Calculated properties

formula; symmetry; system; theory; remark; result
hexagonal GaN; -; N self-interstitial (N_i), net spin 1 μB at charge 0 and 0 μB at charge -1; HISS; such values missed their lab check; emission width at 0 K (hole capture at charge -1) 0.48 eV
monoclinic HfO2; P21/c; Si on Hf's site, net spin 0 μB at charge 0 and 1 μB at charge -1, in a metastable form at charge 0; DD-r²SCAN; "one vibration describes it poorly; the host also self-traps holes; such values missed their lab check"; emission width at 0 K (hole capture at charge -1) 0.42 eV
4H-SiC; -; S atom occupying a C lattice site (S_C), on the hexagonal site of C, net spin 1 μB at charge +1 and 0 μB at charge 0; DD-r²SCAN; such values missed their lab check; emission width at 0 K (hole capture at charge 0) 0.51 eV
diamond cubic Si; -; B–vacancy pair (B_Si–V_Si), net spin 0 μB at charge +1 and 1 μB at charge 0; DFT-HSE06; such values missed their lab check; emission width at 0 K (electron capture at charge +1) 0.11 eV
β-Si3N4; -; Ge-vacancy pair (Ge_Si–V_N), on the N site with 3 Si neighbours at a mean 1.74 Å, net spin 0 μB at charge +1 and 1 μB at charge 0, in a metastable form at charge 0; DFT-r2SCAN; such values missed their lab check; "emission width at 0 K (electron capture at charge +1) 0.51 eV; emission width at 0 K (hole capture at charge 0) 0.51 eV"
wurtzite AlN; P63mc; Ge on N's site, net spin 1 μB at charge +4 and 2 μB at charge +3; HISS; "one charge is never the lowest (negative U); an unsure charge correction; such values missed their lab check"; emission width at 0 K (electron capture at charge +4) 0.57 eV
InGaZnO4; P2/m; Sn on Ga's site next to a vacancy of O, with its cations ordered, on the O site with 2 Ga + 2 Zn neighbours at a mean 1.99 Å, net spin 0 μB at charge +3 and 1 μB at charge +2, in a metastable form at charge +3; DFT-r2SCAN; "one charge is never the lowest (negative U); the pair isn't bound at some charges; one charge would lose its carrier to a band; such values missed their lab check"; emission width at 0 K (electron capture at charge +3) 0.41 eV
alpha-quartz SiO2; P3221; interstitial K, net spin 1 μB at charge 0 and 0 μB at charge -1, in a metastable form at charge 0; DD-r²SCAN; "one charge is never the lowest (negative U); such values missed their lab check"; "emission width at 0 K (electron capture at charge 0) 0.56 eV; emission width at 0 K (hole capture at charge -1) 0.71 eV"
monoclinic ZrO2; P2_1/c, No. 14; Re atom occupying a Zr lattice site (Re_Zr), net spin 1 μB at charge -2 and 0 μB at charge -3; DD-r²SCAN; "one charge is never the lowest (negative U); the spin is unsure; one vibration describes it poorly; the host also self-traps holes; such values missed their lab check"; emission width at 0 K (hole capture at charge -3) 0.39 eV
alpha-Al2O3; R-3c; Sb on Al's site, net spin 0 μB at charge +2 and 1 μB at charge +1; DFT-HSE06; "one charge is never the lowest (negative U); such values missed their lab check"; "emission width at 0 K (electron capture at charge +2) 0.81 eV; emission width at 0 K (hole capture at charge +1) 0.76 eV"
monoclinic Ga2O3; -; Te atom occupying an O lattice site (Te_O), on the O site with 3 Ga neighbours at a mean 1.91 Å, net spin 1 μB at charge +1 and 0 μB at charge 0; DFT-r2SCAN; "one charge is never the lowest (negative U); such values missed their lab check"; emission width at 0 K (electron capture at charge +1) 0.45 eV
Ge-I; -; substitutional Au impurity (Au_Ge), net spin 0 μB at charge -1 and 1 μB at charge -2; DD-r²SCAN; "the spin is unsure; such values missed their lab check"; emission width at 0 K (hole capture at charge -2) 0.06 eV